DFT results

compound	symmetry	system	functional	remark	result
Ca$_5$LiSnZn$_5$	Imm2	-	PBEsol	-	average distance between Li and its 14 nearest neighbours 3.202 Å
Pb$_3$SSe$_2$	Cmcm	-	mBJ	-	hole effective mass m$_h$* harmonically averaged over directions 0.141 m0
Au	Fm-3m	Y substituting for Au, 1 in 27	r2SCAN	doubtful	substitution energy -2.45 eV
AgAlLaY(110) slab	P4mm	5.0 Å film	rev-vdW-DF2	-	electronic density of states near the Fermi level (within about 0.2 eV) 1.251 states/eV per atom
HgZnSe2	I-42d	Ga substituting for Zn, 1 in 8	HSE06	doubtful: it includes the strain energy of another functional's geometry	substitution energy 1.09 eV
AlAsSZn(11-20) slab	R3m	3.9 Å film	LDA	-	IP 5.92 eV
BiCsMg(100) slab	P4/nmm	12.5 Å film	HSE06	-	conduction band minimum below the vacuum level 2.49 eV
CdZn3S2Te2	Cm	Ga substituting for Zn (site 6 of 6), 1 in 12	r2SCAN	doubtful: the moment doesn't fit the electron count, so bands are partly filled on this k-mesh	total spin magnetic moment of the cell 0.556 μB; largest local magnetic moment (spin contribution) 0.157 μB
Cu$_2$Ni(0001) slab	P-3m1	18.4 Å film	HSE06	-	work function φ 4.67 eV
Sc2MnRh3	Cmmm	-	HSE06	-	electronic density of states near the Fermi level (within about 0.2 eV) 0.256 states/eV per atom; degree of spin polarisation around E$_F$ -6.22 %; largest local magnetic moment (spin contribution) 4.330 μB
Al$_2$NiPt(110) slab	Fm-3m	6.3 Å film	r2SCAN	-	electronic density of states near the Fermi level (within about 0.2 eV) 0.410 states/eV per atom
BaO$_6$RhTa	P312	-	HSE06	-	largest local magnetic moment (spin contribution) 1.232 μB
PtSSe$_3$Ta	P3m1	As substituting for Se (site 3 of 3), 1 in 12	HSE06+D3(BJ)	-	electronic density of states near the Fermi level (within about 0.4 eV) 0.369 states/eV per atom
CKNO(11-20) slab	R3m	6.2 Å film	HSE06	-	conduction band minimum below the vacuum level 1.03 eV
Ru3Ir3Co	R3m	(11-20) surface, 5.3 Å film	PBEsol	-	electronic density of states near the Fermi level (within about 0.2 eV) 1.306 states/eV per atom; degree of spin polarisation around E$_F$ -10.35 %; largest local magnetic moment (spin contribution) 1.736 μB
Pd$_4$RhZn$_5$	P4/mmm	-	r²SCAN+SOC	-	electronic density of states near the Fermi level (within about 0.4 eV) 0.263 states/eV per atom